Calculated properties

The sulfur–germanium complex (S_N–Ge_Al) in wurtzite AlN [P6_3mc, hexagonal] (lowest-energy configuration for each charge state) was studied in HSE (remark: not checked against measurements), where its ε(0/-1) − E_VBM at ΔV/V = -1.5% (hydrostatic) equals 5.331 eV, its ε(0/-1) − E_VBM at ΔV/V = +1.5% (hydrostatic) equals 5.157 eV, its CTL (0/-1) referenced to the valence band edge, -2% in-plane biaxial strain on (001) equals 5.517 eV, its CTL (0/-1) referenced to the valence band edge, +2% in-plane biaxial strain on (001) equals 4.909 eV, its CTL (0/-1) from the valence band edge at -1% strain, [100] uniaxial loading, most favourable orientation equals 5.276 eV and its CTL (0/-1) from the valence band edge at +1% strain, [100] uniaxial loading, most favourable orientation equals 5.175 eV.
Within HSE, the beryllium–arsenic complex (Be_B–As_B) in cubic BAs [F-43m, cubic] (lowest-energy configuration for each charge state) (remark: not checked against measurements) is found to have an ε(+1/0) − E_VBM at ΔV/V = -1.5% (hydrostatic) of 1.211 eV, an ε(+1/0) − E_VBM at ΔV/V = +1.5% (hydrostatic) of 1.191 eV, an Ev-referenced +1/0 charge-state transition energy at -2% biaxial strain in the (001) plane, most favourable orientation of 1.084 eV, an Ev-referenced +1/0 charge-state transition energy at +2% biaxial strain in the (001) plane, most favourable orientation of 0.957 eV, a CTL (+1/0) from the valence band edge at -1% strain, [110] uniaxial loading, most favourable orientation of 1.119 eV and a CTL (+1/0) from the valence band edge at +1% strain, [110] uniaxial loading, most favourable orientation of 1.125 eV.
Within HSE, C on B's site next to C on N's site in BN [F-43m] (in its lowest form at each charge) (remark: not checked against measurements) is found to have an ε(+1/0) − E_VBM at ΔV/V = -1.5% (hydrostatic) of 0.055 eV, an ε(+1/0) − E_VBM at ΔV/V = +1.5% (hydrostatic) of 0.090 eV, an Ev-referenced +1/0 charge-state transition energy at -2% biaxial strain in the (001) plane, most favourable orientation of 0.033 eV, an Ev-referenced +1/0 charge-state transition energy at +2% biaxial strain in the (001) plane, most favourable orientation of 0.003 eV, a CTL (+1/0) from the valence band edge at -1% strain, [110] uniaxial loading, most favourable orientation of 0.048 eV and a CTL (+1/0) from the valence band edge at +1% strain, [110] uniaxial loading, most favourable orientation of 0.051 eV.
Within HSE, substitutional hafnium on the gallium site (Hf_Ga) in zinc-blende GaP [F-43m, cubic] (lowest-energy configuration for each charge state) (remark: not checked against measurements) is found to have an ε(0/-1) − E_VBM at ΔV/V = -1.5% (hydrostatic) of 2.105 eV, an ε(0/-1) − E_VBM at ΔV/V = +1.5% (hydrostatic) of 2.118 eV, a CTL (0/-1) from the valence band edge at -1% strain, [110] uniaxial loading, most favourable orientation of 2.066 eV and a CTL (0/-1) from the valence band edge at +1% strain, [110] uniaxial loading, most favourable orientation of 2.093 eV.